Simulation summary

- orthorhombic C<sub>9</sub>H<sub>6</sub>O (space group P2<sub>1</sub>2<sub>1</sub>2<sub>1</sub>): r2SCAN+rVV10 elastic stiffness constant C<sub>11</sub> 14.7 GPa, elastic stiffness constant C<sub>12</sub> 6.9 GPa, elastic stiffness constant C<sub>13</sub> 4.6 GPa, elastic stiffness constant C<sub>22</sub> 18.1 GPa, elastic stiffness constant C<sub>23</sub> 6.7 GPa, elastic stiffness constant C<sub>33</sub> 67.5 GPa
- tetragonal InSn<sub>2</sub>Br<sub>5</sub> (indium tin bromide) (space group I4/mcm): r2SCAN+rVV10 elastic stiffness constant C<sub>11</sub> 33.5 GPa, elastic stiffness constant C<sub>12</sub> 15.1 GPa, elastic stiffness constant C<sub>13</sub> 10.8 GPa, elastic stiffness constant C<sub>33</sub> 27.9 GPa, elastic stiffness constant C<sub>44</sub> 9.2 GPa, elastic stiffness constant C<sub>66</sub> 16.1 GPa